Calculated properties

- COSe [R3m], (10-10) plane strained biaxially by +1.5%: SevenNet-l3i5+D3(BJ) (machine-learned potential) lowest q = 0 optical phonon frequency ν_opt (minus sign if imaginary) 42.08 cm⁻¹
- Ba2RuMgN [P4/mmm]: r2SCAN density of states N(E) averaged over approximately E_F ± 0.2 eV 0.554 states/eV per atom, VRH shear modulus G 25.37 GPa, polycrystalline Young's modulus (Hill) 65.50 GPa, elastic stiffness constant C11 87.11 GPa, elastic stiffness constant C12 5.65 GPa, elastic stiffness constant C13 27.59 GPa